DFT results

formula  symmetry  functional  remark  result
Cd2Al2Se3Te2  P-3m1, trigonal  vdW-DF3-opt2  doubtful  hole eff. mass (directional harmonic avg.) 0.647 mₑ
Mg2Hg2Se3Te  R3m, rhombohedral  r2SCAN meta-GGA  -  a-axis length 4.388 Å; c-axis length 42.54 Å; D_calc 5.719 g/cc; mean distance to the closest neighbouring atom 2.628 Å; shortest Se–neighbor distance in the first coordination shell 2.572 Å; longest Se bond length in the first coordination shell 2.691 Å
Na2HgSiS3Se  Cm  SevenNet-0 (machine-learned potential)  without LO-TO splitting  ω_max(Γ) 510 cm-1
Al4SiGe3O14  R-3m  r2SCAN meta-GGA  -  hole eff. mass (directional harmonic avg.) 1.105 mₑ